Simulation summary

| Compound | Space group | Functional | Cell parameter a [Å] | b [Å] | Cell length c [Å] | Theoretical density [g/cm³] | ⟨d<sub>NN</sub>⟩ [Å] | Angle between the a and c axes of the conventional cell [deg] |
|---|---|---|---|---|---|---|---|---|
| Si5C3 | Cm | DFT-r2SCAN | 10.90 | 3.198 | 5.739 | 2.971 | 1.946 | 99.67 |